Simulation summary

PBE run on rhombohedral AlInSc2O6 in R3, R3 chemical order, 77% hetero-pairs finished: energy measured from that of the R3 ordering with an unlike-pair fraction of 54% = 6.787 meV per atom
MACE-MPA-0 (machine-learned potential) run on rhombohedral GaInSc2O6 in R3, R3 chemical order, 23% hetero-pairs finished: energy measured from that of the R3 ordering with an unlike-pair fraction of 54% = 2.568 meV per atom
MACE-MPA-0+D3(BJ) (machine-learned potential) run on rhombohedral AlGa2InO6 in R3, R3 chemical order, 100% hetero-pairs finished: energy measured from that of the R3 ordering with an unlike-pair fraction of 54% = 4.384 meV per atom